Simulation summary

| crystal | symmetry | system | functional | remark | surface energy γ [J/m2] |
|---|---|---|---|---|---|
| double perovskite La$_2$MgGeO$_6$ (01-15) surface | - | - | r2SCAN meta-GGA | - | 1.43 |
| AgBi15O8F32 | P1 | (1-11) surface | r²SCAN+rVV10 | - | 0.50 |
| MgAu2Ga | P63/mmc | (10-11) surface | r2SCAN meta-GGA | - | 0.97 |
| Cu$_2$O (10-1) surface | P2$_1$/m | - | r²SCAN+U+rVV10 | may be polar | 1.03 |
| Mg$_4$Ir$_6$PtAs$_6$ (110) surface | Im-3m | - | r2SCAN meta-GGA | - | 1.03 |
| ZrNb$_6$Al$_5$ (11-21) surface | P6/mmm | - | r2SCAN meta-GGA | - | 2.06 |
| Cs$_3$Sc$_8$S$_{12}$ (001) surface | P2/m | - | r2SCAN meta-GGA | - | 0.27 |
| RhPO$_4$ (110) surface | Imma | - | r2SCAN meta-GGA | - | 1.12 |
| Ga5SbAs4 | P21 | (301) surface | r²SCAN+rVV10 | - | 0.72 |
| fct FePt (201) surface | - | - | r2SCAN meta-GGA | - | 2.16 |
| Sr$_2$SiO$_4$ (011) surface | Pnma | - | r2SCAN meta-GGA | perhaps lowered by a distortion | 1.01 |
| TlLaO(CO3) | P-6m2 | (11-21) surface | DFT (PBEsol) | - | 0.45 |
| BiFeO$_4$ (100) surface | I4$_1$md | - | r²SCAN+U+rVV10 | - | 1.11 |
| Cu2CdSnS4 | I-4 | (102) surface | r²SCAN+rVV10 | may be polar | 0.68 |
| Cu17SiP9 | I-4m2 | (411) surface | r2SCAN meta-GGA | - | 0.87 |
| NaIn2SbN4 | Pmn21 | (230) surface | r²SCAN+rVV10 | - | 1.40 |
| K$_2$Na$_{13}$ (211) surface | P4$_2$/mnm | - | r2SCAN meta-GGA | - | 0.20 |
| KSnP (10-10) surface | P6$_3$mc | - | r2SCAN meta-GGA | - | 0.51 |
| K$_3$VO$_4$ (111) surface | P2$_1$3 | - | r2SCAN meta-GGA | may be polar | 0.40 |
| Ti$_3$WC$_4$ (100) surface | Cmmm | - | r2SCAN meta-GGA | - | 1.67 |
| Tb$_3$Co$_2$Ge$_3$ (001) surface | Cmcm | - | r2SCAN meta-GGA | - | 1.23 |
| Li$_8$MgNi (110) surface | P4mm | - | r2SCAN meta-GGA | perhaps lowered by a distortion | 0.58 |
| Ca$_2$Fe$_{10}$O$_{17}$ (10-13) surface | P321 | - | r²SCAN+U | may be polar | 1.21 |
| K$_7$Sc$_8$SbSe$_{18}$ (30-1) surface | C2/m | - | r²SCAN+rVV10 | - | 0.44 |